Q: What does DFT-r2SCAN give for the (211) surface of RhBi4 [Ia-3d]?
A: The adsorption energy of the undissociated CH4 molecule with the r²SCAN meta-GGA is -0.18 eV.

Q: What does DFT-r2SCAN give for the (001) face of Al15ZrHfPa3Lu20C32 [Cm, No. 8]?
A: The adsorption energy of the undissociated CH4 molecule with the r²SCAN meta-GGA is -0.36 eV.

Task: estimate the DFT-r2SCAN result for the (11-20) face of TiZn23Se24 [P3m1, No. 156].
Answer: adsorption energy of the undissociated CH4 molecule with the r²SCAN meta-GGA -0.36 eV

Q: What does DFT-r2SCAN give for the (10-11) face of Ir3Sb2Te6 [R-3, No. 148]?
A: The adsorption energy of the undissociated CH4 molecule with the r²SCAN meta-GGA is -0.06 eV.